First-principles data

crystal & symmetry & theory & remark & top optical phonon [cm-1] \\
\hline
Cd$_2$Mg$_2$CsAs$_3$ & No. 47 & PET-MAD-S 1.6 (machine-learned potential) & without LO-TO splitting & 268 \\